Simulation summary

HSE03 gives orthorhombic ScAuCu (Cmcm) a theoretical bandgap of 0.00 eV.